- Sn8HgAu (C222), -0.8% [100] uniaxial strain: PET-MAD-S 1.6 (machine-learned potential) total energy per atom referenced to zero strain 0.208 meV per atom, uniaxial normal stress (compression negative) -0.314 GPa
- SnTaS2Se2 (P3m1), ε_biax = -1.6% in the (0001) plane: PBE+D3(BJ) perpendicular strain ε_⊥ along the (0001) normal 0.898 %
- PbSn2Si (R3m), +1% [0001] uniaxial strain: DFT (r2SCAN) length of lattice vector a 4.514 Å, unit-cell parameter c 22.38 Å, crystallographic density D_x 5.962 g cm⁻³, average distance from each atom to its closest neighbor 2.694 Å, shortest Pb–X distance (X in the first shell) 2.744 Å, maximum first-shell bond length around lead 2.939 Å
- Ga2PSb (R3m), ε_biax = -2% in the (0001) plane: revTPSS mean atomic volume 23.7 Å³ per atom
- 2H-WSe2 (P63/mmc), -2% biaxial strain in the (0001) plane: PBE+D3(BJ) lowest zone-center optical phonon frequency (negative if imaginary) 27.79 cm-1
- ZrSSe (P3m1): r2SCAN+rVV10 mean atomic volume 24.2 Å³ per atom
- La3Si2N3O4 (Immm): revTPSS conduction-band effective mass 0.46 mₑ
- CoFe3B2 (Fmm2): PET-OMat-S (machine-learned potential) K_0 237 GPa
- SnSi5 (Imm2): DFT (PBE) harmonic average of the effective mass of holes over crystal directions 0.180 mₑ
- SnTi2PbO6 (Fm-3m): MACE-MPA-0 (machine-learned potential) lowest zone-center optical phonon frequency (negative if imaginary) -187.1 cm-1
- HgAgPS3 (Cc): DFT (PBEsol) theoretical direct gap E_g,dir 1.177 eV
- Hf2SnZrSi2O12 (C2), -3% [010] uniaxial strain: HSE06@PBE theoretical E_gap 5.71 eV